an O vacancy with added N near the interface of amorphous SiO2 on amorphous InGaZnO4, 1.3 Å into the amorphous InGaZnO4 from interface 1
functional: r2SCAN meta-GGA
remark: one site in one model; the glass itself may hold the carrier; the passivant doesn't stay bonded at the defect; includes a wider rearrangement of the stack; the same calculation in HSE06 missed its lab check
(+3/0) charge transition level above the VBM of amorphous InGaZnO₄: 0.74 eV